DFT results

When VNCl in Cmmm, orthorhombic (P = 4 GPa) is calculated with LDA, the net magnetic moment μ is 0.1 μB per atom.
When Ni9Al2Ge in P4/mmm, tetragonal ((100) plane strained biaxially by +0.75%) is calculated with PBEsol, the net magnetic moment μ is 0.1 μB per atom.
We ran PBEsol on VOTe in Pmn2_1, orthorhombic and found that its net magnetic moment μ is 0.6 μB per atom.
When Rb4CuVF8 in P4/mmm is calculated with PBE+U, the net magnetic moment μ is 0.3 μB per atom.